First-principles data

| Formula | Symmetry | System | observed | Theory | Remark | Theoretical energy gap [eV] |
|---|---|---|---|---|---|---|
| AlGaO8Sb2 | P2, no. 3 | +1% (001) biaxial strain | - | r²SCAN+rVV10 | - | 2.59 |
| CuSnPTe | R3m | on the lattice of CuSnAsTe | - | HSE12s | - | 0.00 |
| InSnSb | F-43m | - | - | HISS+SOC | - | 0.00 |
| CaCl4K2 | C2/m, no. 12 | -1% (010) biaxial strain | - | HSE06 | - | 6.50 |
| zinc-blende CdSe | F-43m | +3% uniaxial strain along [110] | unstrained CdSe (sphalerite, F-43m): band gap = 1.7 eV (300 K, direct) | HSE06 | - | 1.38 |
| In4GaPAs4 | R3m | - | - | LAK | - | 0.56 |
| hexagonal gadolinium(III) oxide | - | applied [1-100]–[0001] shear of +2.25% | unstrained Gd2O3 (Ia-3): band gap = 5.6 eV | DD-r²SCANH | doubtful: the k-points may have missed a band edge, or a crossing of bands | 6.05 |
| AsGeMgP | I2_12_12_1, no. 24 | - | - | DD-RSH-CAM | - | 1.99 |
| BiBr3 | C2/m | +1% biaxial strain in the (001) plane, other dimensions held | - | N12 | - | 2.73 |
| Al2In3P4Sb | Imm2, no. 44 | ε = +1.6% along [100], all other strain components zero | - | DD-r²SCANH | - | 1.46 |
| BiGa2O8Sb | Cmmm, no. 65 | - | - | r2SCAN | - | 0.58 |
| Al2Au2S3Se | Cm, no. 8 | with the lattice vectors of Au2Ga2SeS3 | - | DD-PBE0 | - | 3.30 |
| aluminium antimonide | P4_2/mnm, no. 136 | with the lattice vectors of GaSb | unstrained AlSb (F-43m): band gap = 1.6 eV (300 K) | HISS | - | 1.58 |
| ordered InSe0.75S0.25 | R3m, no. 160 | uniaxial strain ∥ [11-20]: -0.5% | - | LDA | - | 0.36 |
| CsNbSe4Tl2 | I-42m, no. 121 | - | - | PBEsol | - | 1.94 |
| CaCdHf2O6 | Imm2, no. 44 | - | - | HSE06 | - | 4.45 |
| CuMoZr2 | Fm-3m, no. 225 | - | - | HSE06 | - | 0.00 |
| gallium(II) oxide | Imm2, no. 44 | - | - | HSE06 | - | 2.81 |
| ordered Sn0.25Si0.25Ge0.5 | P-4m2, no. 115 | external pressure of 1 GPa | - | HSE06 | - | 0.67 |
| ordered PbS0.75Te0.25 | C2/m, no. 12 | - | - | HSE03 | - | 0.85 |
| RbMoTeO6 | P312 | - | - | LDA | - | 0.00 |
| Ag2AlF6Li | Fm-3m, no. 225 | - | - | HSE12s | - | 4.87 |
| ordered Mg0.8Cd0.2Te | R3m, no. 160 | - | - | PBE0+SOC | - | 2.93 |
| alpha-AgGaO2 | R-3m | +3% shear strain between [11-20] and [0001] | unstrained AgGaO2 (α, delafossite, R-3m): band gap = 2.38 eV | DD-PBE0 | - | 2.14 |